According to r²SCAN+rVV10, pyridine adsorbed on dried amorphous SiO2, with strained, exposed Si and 1.4 free OH per nm² (coverage 0.69 per nm², intact) (remark: one small patch, and a learned potential made the glass; the surface is metastable, as it has a lower form) has a shortest N_ads–Si_surf bond distance of 1.89 Å and a largest change in d(C–N) from the free to the adsorbed molecule of 0.010 Å. According to rev-vdW-DF2, SiH2(NHtBu)2 adsorbed on bare CoSi2(111), ending in a Si-Co-Si trilayer (coverage 0.91 per nm², intact) (remark: at best metastable, as a reacted form is lower in r2SCAN+rVV10) has a shortest N_ads–Si_surf bond distance of 2.19 Å. At the rev-vdW-DF2 level, adsorbed HN(CH3)2 on Si-terminated C54-TiSi2(111) shows a smallest bond length between N of the adsorbate and Si of the surface of 2.07 Å and a C–N bond length in the adsorbate of 1.48 Å. According to rev-vdW-DF2, SiFN(CH3)2 adsorbed on Si-terminated t-MoSi2(112) (remark: the surface itself rearranges) has a smallest bond length between N of the adsorbate and Si of the surface of 1.92 Å, a minimum Si-Si bond length between adsorbate and surface of 2.39 Å, a smallest bond length between Si of the adsorbate and Mo of the surface of 2.55 Å, a length of the longest C-N bond within the adsorbed species of 1.49 Å, a N–Si bond length in the adsorbate of 1.93 Å and a Si–F bond length in the adsorbate of 1.64 Å. At the rev-vdW-DF2 level, NH3 adsorbed on Si-terminated IrSi(011) (axes b < a < c) shows a smallest bond length between N of the adsorbate and Si of the surface of 1.96 Å and a N–H bond length in the adsorbate of 1.03 Å. At the rev-vdW-DF2 level, SiI2N(C(CH3)(NCH(CH3)2))(CH(CH3)2) on the silicon-terminated face of (111)-oriented NiSi2 shows a smallest bond length between N of the adsorbate and Si of the surface of 2.03 Å, a minimum Si-Si bond length between adsorbate and surface of 2.33 Å, a longest intra-adsorbate C-C bond length of 1.54 Å, a length of the longest C-N bond within the adsorbed species of 1.52 Å, a N–Si bond length in the adsorbate of 1.79 Å and a length of the longest Si-I bond within the adsorbed species of 2.53 Å. At the rev-vdW-DF2 level, surface-bound CH3NH2 on PtSi (011) in the b < a < c axis setting, Si-terminated shows a smallest bond length between N of the adsorbate and Si of the surface of 1.94 Å, a C–H bond length in the adsorbate of 1.10 Å, a C–N bond length in the adsorbate of 1.50 Å and a N–H bond length in the adsorbate of 1.03 Å. According to rev-vdW-DF2, SiHOCH(CH2N(CH3)2)(CH3) adsorbed on Ni/Si-terminated NiSi(010) (axes b < a < c) has a smallest bond length between N of the adsorbate and Si of the surface of 2.14 Å, a minimum Si-Si bond length between adsorbate and surface of 2.35 Å, an intra-adsorbate C–C bond length of 1.52 Å, a length of the longest C-N bond within the adsorbed species of 1.51 Å, a C–O bond length in the adsorbate of 1.42 Å and an O–Si bond length in the adsorbate of 1.69 Å.